Computed values

DFT-PBEsol predicts that polar orthorhombic (Pca21) ZrO$_{2}$ with Sn on 6.25% of the cation sites ((001) film at 0% biaxial strain, one quasi-random Zr30Sn2O64 cell) (remark: not checked against measurements) has a mean strain-clamped static permittivity, electronic plus ionic of 26.3, a low-frequency dielectric constant along the growth direction at constant strain of 28.3, a mean high-frequency relative permittivity of 5.50, a low-frequency dielectric constant along [100], the long axis, at constant strain of 22.1, a b-axis static k value at fixed strain of 28.4 and an ε$_{c}$ at fixed strain (static, polar axis) of 28.3.

DFT (LDA) predicts that RP-phase Sr$_{4}$Zr$_{3}$O$_{10}$ ((001) film at +2% biaxial strain, space group P21/c, the ideal Ruddlesden-Popper cell's axes a ≤ b, single domain at 0 K and fixed strain) (remark: not checked against measurements; the Ruddlesden-Popper cell can't hold tilts that may lower it) has an isotropic average of the static dielectric tensor of 32.9, a static dielectric constant ε$_{s}$ normal to the film plane of 19.1, a static dielectric constant ε$_{0}$ in the a direction of 39.8, a static dielectric constant along b of 39.8 and a static dielectric tensor component ε$_{cc}$ of 19.1.

DFT-r2SCAN gives tetragonal (P42/nmc) Hf0.25Zr0.75O2 with Ga on 12.5% of the cation sites and compensating vacancies on 3.12% of the O sites (stress-free, one quasi-random Zr21Hf7Ga4O62 cell) (remark: the same calculation in r2SCAN+rVV10 missed its lab check; the tetragonal cell is distorted, and is tetragonal only on average) a mean strain-clamped static permittivity, electronic plus ionic of 27.0, a lowest principal static dielectric constant at constant strain of 23.0, an intermediate principal component of the static permittivity tensor (clamped) of 28.1 and a maximum principal value of the clamped static dielectric tensor (constant strain) of 29.8.

r2SCAN+rVV10 predicts that monoclinic HfO$_{2}$ (space group P21/c) in which yttrium substitutes for 6.25% of the cations, filling one by one consecutive cation layers normal to b of the polar phase, and 1.56% of the oxygen sites are left empty to compensate (stress-free, Hf30Y2O63 cell) has a mean strain-clamped static permittivity, electronic plus ionic of 17.2, a lowest principal static dielectric constant at constant strain of 14.3, an intermediate principal component of the static permittivity tensor (clamped) of 18.0 and a maximum principal value of the clamped static dielectric tensor (constant strain) of 19.2.